Computed values

## Au2Ge (space group Fm-3m)
SCAN results
enthalpy of formation: 0.02 eV per atom

## CaGa2GeO6 (space group R-3)
SCAN results
remark: doubtful: it includes the strain energy of another functional's geometry
enthalpy of formation: -2.30 eV per atom

## Cs2SeCl2Br4 (space group I4/mmm)
MACE-MPA-0+D3(BJ) (machine-learned potential) results
enthalpy of formation: -1.34 eV per atom

## AlIrLi2 (space group I4/mmm)
SG4 results
enthalpy of formation: -0.25 eV per atom

## MnNi2Mg3 (space group P4/mmm)
LDA results
remark: not the ground state; doubtful: it includes the strain energy of another functional's geometry
enthalpy of formation: 0.15 eV per atom

## KLi3H4Se4 (space group P2)
HSE06 results
enthalpy of formation: -0.70 eV per atom

## VFe2Ni5 (space group I4/mmm)
PET-OMat-S (machine-learned potential) results
enthalpy of formation: -0.08 eV per atom

## HfCoPdIn (space group P-43m)
LDA results
remark: doubtful: it includes the strain energy of another functional's geometry
enthalpy of formation: -0.53 eV per atom